DFT results

At the HSE06 on r2SCAN geometries level, an In atom (bonded to 6 O; 3.69 Å from the defect) at an O vacancy with one H 3.7 Å away (charge -1; as H on metal; the missing O was bonded to 1 In, 1 Ga and 2 Zn; the metals nearest to the vacant site are Zn at 1.6 Å, In at 2.0 Å, In at 2.2 Å, Zn at 2.3 Å and Ga at 3.0 Å) in a-InGaZnO (In:Ga:Zn = 4:2:3) (remark: such values missed their lab check, which had only other elements; a learned potential made the glass; it may ionize in a larger cell; metals trap two of the electrons, and in HSE06 such forms are almost never as stable as charge +1; the sign means little, as η is near 1) shows an indium-115 quadrupolar coupling C_Q of 108 MHz.

At the harmonic transition-state theory on optB88-vdW//rev-vdW-DF2 level, the reaction iPr-dad* → CH3CH(CH3)NCHCHNC(CH3)CH3* + H* on Ni(111) (iPr-dad: 1,4-diisopropyl-1,4-diazabutadiene) (remark: the same calculation in rev-vdW-DF2 missed its lab check on barriers) shows a log10 of the forward rate coefficient in s⁻¹ at 200 °C of 5.7, a log10 of the forward rate coefficient in s⁻¹ at 300 °C of 6.9, a log10 of the forward rate coefficient in s⁻¹ at 400 °C of 7.8, a log10 of the reverse rate constant in s⁻¹ at 300 °C, per site at unit coverages of 3.9 and a log10 of the reactive sticking coefficient at 300 °C of 0.0.

According to transition-state theory on r2SCAN+rVV10 with PBEsol's prefactor, a single Mn adatom at an A step (with a square microfacet) of Ru(0001) (remark: this method missed its lab check on barriers; the slab's magnetism may be an artefact; only a scale, as the barrier is under 3 kT) has a Γ_hop per path on the terrace at 250 °C of 1.4e+11 s⁻¹ and a Γ_hop per path on the terrace at 400 °C of 2.7e+11 s⁻¹.

According to r2SCAN ΔSCF on HSE06 geometries, a Zn atom (bonded to 2 O at 1.91 to 1.93 Å and 1 N at 1.92 Å; bonded to the added N; 1.0 Å into the amorphous InGaZnO4 from the interface) at an O vacancy with 2 N in place of 2 O beside it (charge 0; 2.6 Å into the amorphous InGaZnO4 from the interface) in a stack of bilayer model 2 of a-SiO2 on top of a-InGaZnO4 (remark: atoms' shifts narrowly missed their lab check; one small model of the interface; includes a wider rearrangement of the stack; atoms move off their sites) has a Zn 2p core-level shift with respect to the mean binding energy in the interior of a-InGaZnO4 without the defect of -0.01 eV.

According to LAK ΔSCF on r2SCAN geometries, a metal with a share of the trapped electrons at interstitial H (charge -1; with two electrons trapped on metals) in amorphous indium zinc oxide with an atomic In:Zn ratio of 2:1 (remark: not checked against measurements; a learned potential made the glass; without the cell's charged background, about 0.2 eV higher per unit of positive charge; most sites may ionize in a larger cell; some sites aren't minima in HSE06; some sites include a lasting rearrangement of the glass; most sites are probably less stable than at charge +1) has an avg. ΔBE(Zn 2p) (6 Zn sites, vs. mean Zn BE of the defect-free film) of -0.15 eV, a lowest Zn 2p chemical shift from the mean zinc binding energy in the defect-free film (6 sites where the atom is zinc) of -0.59 eV and a Zn 2p core-level binding energy shift relative to the Zn average in the defect-free film (maximum over 6 sites where the atom is Zn) of 0.26 eV.

At the PBEsol at r2SCAN's lattice level, the Si-F pair (Si_Zr–F_O) in monoclinic ZrO2 (q = +1, 3-coordinate O site, point group C1) shows a ⟨d(Si–O)⟩ over 3 O neighbors of the defect Si of 1.758 Å and a ⟨d(F–Zr)⟩ over 2 Zr neighbors of the defect F of 2.192 Å.

According to harmonic transition-state theory on RPBE//rev-vdW-DF2, SiH3CH3* → CH3* + SiH3* on tetragonal WSi2(112) (Si-terminated) with 4.0 N(CH3)2/nm² preadsorbed (1.24 nm² surface supercell) (remark: the barrier may be too low, as DFT didn't follow the whole path; the reactant is unbound in this method, so this means little) has a log10 of the forward rate coefficient in s⁻¹ at 200 °C of -9.5, a log10 of the forward rate coefficient in s⁻¹ at 300 °C of -5.6 and a log10 of the forward rate coefficient in s⁻¹ at 400 °C of -2.8.

According to r2SCAN+rVV10, one Ar atom in amorphous CaMgSi2O6 (remark: not checked against measurements; a learned potential made the glass; in some cells a lower path may be missing, or the top is approximate, as no saddle converged) has a median Ea for permeation (highest transition state on the easiest route through the glass vs. the free gas, n = 5 cells) of 2.41 eV, a permeation barrier height ΔE‡ + ΔZPE (highest point of the easiest path through the glass minus the free gas, median of 5 cells) of 2.44 eV, an energy barrier for diffusion along the easiest path through the glass (highest point minus lowest-energy site, median of 5 supercells) of 2.60 eV and an E_top − E_site for diffusion, ZPE included (highest point of the easiest path through the glass above the lowest-energy site, 5-cell median) of 2.62 eV.

According to DFT-HSE06, interstitial C near the interface of nitrided SiO2 on the polar faces of 4H-SiC (0.4 Å into the 4H-SiC from interface 1, the Si face, (0001), of 4H-SiC against nitrided SiO2, bonded to 4 Si at charge +2, bonded to 4 Si at charge -2) (remark: one site in one model; the defect moves or rebonds away from this site; a charge may be bound only by the small cell; its depth differs with its charge; this method missed its lab check) has a position of the +2/+1 charge transition level relative to the valence-band maximum of 4H-SiC of 0.60 eV, an EC − ε(+2/+1) of 4H-SiC of 2.53 eV, a +2/+1 trap level above the valence band edge of amorphous SiO2 of 3.12 eV and a conduction band minimum of amorphous SiO2 minus the (+2/+1) charge transition level of 4.35 eV.

According to optB88-vdW//rev-vdW-DF2, the reaction CH3C(C)O* → CH3CC* + O* on Si-terminated MnP-type RhSi(011) (axes b < a < c) precovered with 15.2 Si per nm² (1.58 nm² cell) (remark: the same calculation in rev-vdW-DF2 missed its lab check on clean surfaces' barriers; the barrier may be too high, as the path starts above the reactants' lowest state; the surface itself rearranges) has a reverse activation energy relative to the separately adsorbed products of 1.87 eV.

At the PBEsol on HSE06 geometries level, Os on Al's site in wurtzite AlN (P63mc) (charge 0, spin 1/2, about Cs symmetry, nucleus: Al with 4 N at 1.88 to 1.91 Å, 3.25 Å from the atom with the most spin) shows a ²⁷Al quadrupolar coupling constant of 3.19 MHz and an atomic spin population (Voronoi partitioning) of 0.004 electrons.

According to PBEsol ΔSCF on HSE06 geometries, a Si atom (bonded to 3 N at 1.73 to 1.77 Å and 1 Si at 2.38 Å; 1.4 Å from the defect's centre; 5.7 Å into the amorphous Si3N4 from the interface at the N face (000-1) of GaN) at an N vacancy (charge +1; 5.3 Å into the amorphous Si3N4 from the interface at the N face (000-1) of GaN) in a stack of Si3N4/GaN (polar faces) (remark: atoms' shifts narrowly missed their lab check; one small model of the interface; includes a wider rearrangement of the stack; atoms move off their sites; a bond of the stack has broken; the frozen core made Si's shifts 12% too large in test molecules) has a Si 2p core-level shift with respect to the mean binding energy in the interior of a-Si3N4 without the defect of -0.58 eV, an initial-state contribution to the Si 2p core-level shift relative to the mean line position inside defect-free amorphous Si3N4 of -0.26 eV and a Si 2p final-state shift, referenced to the mean peak position in the interior of the pristine amorphous Si3N4 of -0.32 eV.

According to r2SCAN+rVV10, a freestanding ZrO2 membrane with (101) faces and 6 cation layers, derived from the tetragonal P42/nmc polymorph (indexed on a 3.6 × 3.6 × 5.2 Å cell, with 2 H2O taken up on each face, doped with 1 Al for Zr and 1 interstitial H per 45 Å² cell, dopants in the outermost cation layer) (remark: not checked against measurements) has a solution energy E_sol of Al from corundum and H2O, with release of monoclinic ZrO2 of -0.390 eV per Al.

At the RPBE//r2SCAN+rVV10 level, the reaction O-H* + Cu(acac)2 → O-Cu(acac)* + Hacac (first ligand exchange) on hydroxylated monoclinic HfO2(-111), with 2.3 terminal OH and 2.3 bridging OH per nm² (1.31 nm² cell) (remark: r2SCAN+rVV10 missed its lab check on barriers; a higher saddle may lie on the way; a lower path may exist) shows an effective energy barrier including the desorption step (largest climb from any state to any later state) of 1.74 eV.

At the rev-vdW-DF2 level, the band of the antisymmetric C-H stretch of CH3 bonded to N (2 modes per cell) at the reacting site after the step SiMe3(NMe2) → SiMe3* + NMe2* on bare Mo(110) surface (1.1 nm² supercell) (remark: the product may have lower forms) shows a bond length averaged over the stretching bonds of 1.109 Å.

According to DFT-HSE06, Zn on the Ti site (Zn_Ti) in anatase TiO2 (μ_tot(q = +2) = 2 μB, μ_tot(q = +1) = 1 μB) (remark: the same atoms are lower as another defect; the host itself traps this carrier about as well) has a trap level Et − Ev (2+/+) of 0.60 eV and a trap depth Ec − Et (2+/+) of 3.08 eV.

According to r2SCAN on HSE06 geometries, the vacancy-N pair (V_O–N_O) in hexagonal La2O3 (P-3m1) (charge 0, spin 1/2, on the O site with 6 La at a mean 2.73 Å and the O site with 4 La at a mean 2.39 Å, about Cs symmetry, nucleus: La with 6 O at 2.30 to 2.73 Å, with the most spin) (remark: the isotropic part lacks core polarization) has an A_iso(¹³⁹La) of 158 MHz and an axial component T of the ¹³⁹La A-tensor (A∥ = a_iso + 2T) of 24.1 MHz.

According to HSE06 on r2SCAN geometries, an H atom (neighbours In at 1.95 Å (which has 5 O), In at 1.95 Å (5 O); nearest O at 2.66 and 2.67 Å) at an O vacancy holding two H (charge 0; as two H on metals; the missing O was bonded to 3 In; nearest metals In at 1.9 Å, In at 2.3 Å, In at 2.4 Å, Zn at 3.2 Å and Zn at 3.3 Å) in amorphous indium zinc oxide with an atomic In:Zn ratio of 1:1 (remark: such values missed their lab check, which had only other elements; a learned potential made the glass; includes a lasting rearrangement of the glass) has a ²H quadrupole coupling constant C_Q of 0.061 MHz and a ηQ of 0.05.

At the r2SCAN+rVV10//rev-vdW-DF2 level, Al(CH3)2Cl adsorbed on Al-terminated θ-CuAl2(001) precovered with 6.8 I per nm² (1.46 nm² cell) (remark: the same calculation in rev-vdW-DF2 missed its lab check on clean surfaces; it binds differently on the clean surface) shows a ΔE_ads relative to the clean surface (positive = weaker adsorption) of 0.79 eV.

At the TASK on r2SCAN geometries level, I-doped ZnO (P63mc, 1.39% of O sites substituted, 5.9×10²⁰ cm⁻³) (neutral dopants in a periodic supercell, undoped r2SCAN lattice parameters, without SOC) (remark: not checked against measurements) shows a Fermi level position with respect to the conduction band edge (EF − Ec) of 0.791 eV.

According to r2SCAN+rVV10, the band of the symmetric C-H stretch of CH3 bonded to C (3 modes per cell) at the reacting site before the step O-SiH2(NHtBu)* + H2O → O-SiH2(OH)* + tBuNH2 (earlier: SiH2(NHtBu)2 binds at O-H and loses NHtBu as tBuNH2) on amorphous InGaZnO4 with a surface OH density of 6.9 nm⁻² (1.2 nm² supercell) (remark: such values missed their lab check in r2SCAN+rVV10; one small patch, and a learned potential made the glass) has an intensity-weighted average harmonic wavenumber of 2993 1/cm, a Morse-corrected vibrational frequency of 2863 1/cm and an ω_harm (D in place of H) of 2151 1/cm.

According to r2SCAN on HSE06 geometries, the vacancy-B pair (V_O–B_Mg) in B1 MgO (charge 0, spin 1/2, about Cs symmetry, nucleus: O with 6 Mg at 2.05 to 2.12 Å, 4.18 Å from the atom with the most spin, mean of 2 alike) has a ¹⁷O nuclear quadrupole coupling e²Qq/h of -0.15 MHz and an atomic spin population (Voronoi partitioning) of 0.018 electrons.

According to DFT-r2SCAN, F interstitial in amorphous Ga-Zn-O (Ga:Zn = 1:5) (average over sites) (remark: a learned potential made the glass; not checked against measurements; a lower hop is often missed; one hop doesn't show how mobile it is) has a lowest Em for one F hop, q = -1 of 0.77 eV.

At the r2SCAN+rVV10 level, a free-standing (0001) film of 6 cation layers cut from hexagonal (P-3m1) La2O3 (indexed on a 3.9 × 3.9 × 6.1 Å cell, 2×2 cell, bare, doped with 1 Al for La per 53 Å² cell, dopants in the second cation layer) (remark: not checked against measurements) shows a solution energy (taking up corundum and giving off hexagonal La2O3) of 1.223 eV per Al and a Δ(E_vac,near − E_vac,far) on doping (faces near to and far from the dopants) of 0.61 eV.